Calculated properties

## C13H19ClO3 (P2_1)
r2SCAN+rVV10 results
⟨q_Bader⟩(C): 0.23 e
⟨q_Bader⟩(H): 0.03 e
⟨q_Bader⟩(O): -1.13 e
⟨q_Bader⟩(Cl): -0.32 e

## Na2InVCl6 (P1)
r2SCAN+U+rVV10 results
⟨q_Bader⟩(Na): 0.88 e
⟨q_Bader⟩(In): 0.83 e
⟨q_Bader⟩(V): 1.78 e
⟨q_Bader⟩(Cl): -0.73 e

## Bi2Sn3Te2S4 (R-3m)
r2SCAN+rVV10 results
⟨q_Bader⟩(Bi): 0.92 e
⟨q_Bader⟩(Sn): 1.07 e
⟨q_Bader⟩(Te): -0.44 e
⟨q_Bader⟩(S): -1.04 e

## orthorhombic PrFeO3
r2SCAN+U results
⟨q_Bader⟩(Pr): 2.22 e
⟨q_Bader⟩(Fe): 1.89 e
⟨q_Bader⟩(O): -1.37 e

## Y4ZnSe3 (I4/mmm)
r²SCAN results
⟨q_Bader⟩(Y): 1.67 e
⟨q_Bader⟩(Zn): -1.90 e
⟨q_Bader⟩(Se): -1.59 e

## SrLaON (Pmma)
r²SCAN results
⟨q_Bader⟩(Sr): 1.49 e
⟨q_Bader⟩(La): 1.84 e
⟨q_Bader⟩(O): -1.48 e
⟨q_Bader⟩(N): -1.85 e

## MnFeP2 (P2_1/m)
r²SCAN results
⟨q_Bader⟩(Mn): 0.70 e
⟨q_Bader⟩(Fe): 0.43 e
⟨q_Bader⟩(P): -0.57 e

## NbAg4Zn5 (P4/mmm)
r²SCAN results
⟨q_Bader⟩(Nb): 0.58 e
⟨q_Bader⟩(Ag): -0.27 e
⟨q_Bader⟩(Zn): 0.10 e

## Sr2Au3As (Fmmm)
r²SCAN results
⟨q_Bader⟩(Sr): 1.48 e
⟨q_Bader⟩(Au): -0.74 e
⟨q_Bader⟩(As): -0.73 e

## Zr2NiAl (P2_1/m)
r²SCAN results
⟨q_Bader⟩(Zr): 1.05 e
⟨q_Bader⟩(Ni): -1.76 e
⟨q_Bader⟩(Al): -0.33 e

## V13Mo3 (Amm2)
r²SCAN results
⟨q_Bader⟩(V): 0.20 e
⟨q_Bader⟩(Mo): -0.85 e

## Y3Si4 (Cmcm)
r²SCAN results
⟨q_Bader⟩(Y): 1.56 e
⟨q_Bader⟩(Si): -1.17 e

## Ag3GeP7 (P2_1/m)
r²SCAN results
⟨q_Bader⟩(Ag): 0.16 e
⟨q_Bader⟩(Ge): 0.50 e
⟨q_Bader⟩(P): -0.14 e

## NiCuSn2 (Pmma)
r²SCAN results
⟨q_Bader⟩(Ni): -0.43 e
⟨q_Bader⟩(Cu): -0.11 e
⟨q_Bader⟩(Sn): 0.27 e

## Ba2Pd4ZnGe3 (P-4m2)
r²SCAN results
⟨q_Bader⟩(Ba): 1.27 e
⟨q_Bader⟩(Pd): -0.65 e
⟨q_Bader⟩(Zn): 0.25 e
⟨q_Bader⟩(Ge): -0.06 e

## Ba5Zn4Al (P4/mmm)
r²SCAN results
⟨q_Bader⟩(Ba): 1.05 e
⟨q_Bader⟩(Zn): -1.02 e
⟨q_Bader⟩(Al): -1.14 e

## Ce6RuBr10 (P-1)
r2SCAN+U results
⟨q_Bader⟩(Ce): 1.61 e
⟨q_Bader⟩(Ru): -2.33 e
⟨q_Bader⟩(Br): -0.73 e

## PtAlTe4 (C2/m)
r2SCAN+rVV10 results
⟨q_Bader⟩(Pt): -0.40 e
⟨q_Bader⟩(Al): 1.89 e
⟨q_Bader⟩(Te): -0.37 e

## Ba2UAs3 (C2/m)
r2SCAN+rVV10 results
⟨q_Bader⟩(Ba): 1.31 e
⟨q_Bader⟩(U): 1.75 e
⟨q_Bader⟩(As): -1.46 e

## NiRuGa2 (Fm-3m)
r²SCAN results
⟨q_Bader⟩(Ni): -0.20 e
⟨q_Bader⟩(Ru): -0.78 e
⟨q_Bader⟩(Ga): 0.49 e

## C8H3F2MnO5 (P2_1/c)
r2SCAN+rVV10 results
⟨q_Bader⟩(Mn): 1.10 e
⟨q_Bader⟩(H): 0.07 e
⟨q_Bader⟩(C): 0.75 e
⟨q_Bader⟩(O): -1.18 e
⟨q_Bader⟩(F): -0.68 e

## Sr2La3PaN6 (C2/m)
r²SCAN results
⟨q_Bader⟩(Sr): 1.45 e
⟨q_Bader⟩(La): 1.79 e
⟨q_Bader⟩(Pa): 2.46 e
⟨q_Bader⟩(N): -1.79 e

## Sr3Pd2Al4 (C2/m)
r²SCAN results
⟨q_Bader⟩(Sr): 1.33 e
⟨q_Bader⟩(Pd): -2.49 e
⟨q_Bader⟩(Al): 0.25 e

## FeNbTe4 (Pmn2_1)
r2SCAN+rVV10 results
⟨q_Bader⟩(Fe): 0.30 e
⟨q_Bader⟩(Nb): 1.24 e
⟨q_Bader⟩(Te): -0.39 e